Calculated properties

Formula  Space group  Method  Result
C6H16Br4CuN2  P-1  r2SCAN+rVV10  hole mass (at 7° from a) 2.7 m_e; hole mass (at 7° from b) 3.5 m_e
MgTaMoO6  P42nm  r2SCAN+U  hole mass (in the ab plane) 11 m_e; hole mass (along c) 2.3 m_e
Li2SiTe3  Cmc2_1  r2SCAN+rVV10  hole mass (along c) 0.24 m_e; hole mass (along a) 2.0 m_e; hole mass (along b) 2.0 m_e
α-Ce(SO4)2·4H2O  -  r2SCAN+rVV10  hole mass (along c) 7.4 m_e; hole mass (along a) 12 m_e; hole mass (along b) 21 m_e
AmV(PO4)2  C2/m  r2SCAN+U  hole mass (normal to the bc plane) 9.0 m_e; hole mass (along b) 19 m_e; hole mass (along c) 31 m_e
Mg2Nb2O7  C2/m  r2SCAN  hole mass (along b) 1.0 m_e; hole mass (at 3° from c) 1.8 m_e; hole mass (at 3° from the normal to the bc plane) 5.4 m_e
SnP2O6F2  P-3  r2SCAN+rVV10  hole mass (in the ab plane) 3.4 m_e
TlF4  C2/m  r2SCAN+rVV10  hole mass (at 11° from [101]) 5.9 m_e; hole mass (along [10−1]) 10 m_e; hole mass (along b) 16 m_e
NaRhSeS  R3m  r2SCAN  hole mass (in the ab plane) 1.5 m_e; hole mass (along c) 2.0 m_e
SmInSnBr6  P312  r2SCAN+rVV10  hole mass (in the ab plane) 0.93 m_e; hole mass (along c) 2.6 m_e
TlFeVSe3  P2_1/m  r2SCAN  hole mass (along b) 1.2 m_e; hole mass (at 4° from [10−1]) 17 m_e; hole mass (at 15° from [101]) 21 m_e
Ba7Zr(BO3)6  R-3  r2SCAN  hole mass (in the ab plane) 9.0 m_e; hole mass (along c) 5.3 m_e
Cs3ScPu2Te6  C2/m  r2SCAN+rVV10  hole mass (along b) 0.34 m_e; hole mass (at 5° from a) 0.94 m_e; hole mass (at 5° from the normal to the ab plane) 6.4 m_e
Tl5AuCl4  I4/m  r2SCAN+rVV10  hole mass (in the ab plane) 0.93 m_e; hole mass (along c) 0.069 m_e
Yb2SiO4(CO3)  P-1  r2SCAN  hole mass (at 3° from b) 7.2 m_e; hole mass (at 16° from the normal to the bc plane) 17 m_e; hole mass (at 16° from c) 35 m_e
PbMgIn2Br6  R3  r2SCAN+rVV10  hole mass (in the ab plane) 4.4 m_e; hole mass (along c) 1.2 m_e